First-principles data

According to PBE0-D3(BJ), the gas-phase reaction NbOCl3 → NbOCl2 + Cl has a Nb-Cl distance to the leaving ligand in the reactant of 2.276 Å, a total Wiberg-Mayer bond order to the leaving ligand of 0.97, a relaxed force constant of the bond that breaks of 268 N/m, a Bader charge on the leaving ligand in the reactant of -0.54 e and an electronic dissociation energy to unrelaxed fragments of 458 kJ/mol.